crystal; space group; system; method; calculated energy band gap [eV]
Sn2Ge2SeTe3; Pm, no. 6; -0.8% uniaxial strain along [010]; HSE06; 0.71
HgN6; P21/c, no. 14; -; r2SCAN+D3(BJ); 2.54
KUCuS3; Cmcm; +1.5% uniaxial strain along [001]; PBEsol; 0.00
cadmium aluminum oxide; Imma, no. 74; on the lattice of CdFe2O4; HSE06; 3.23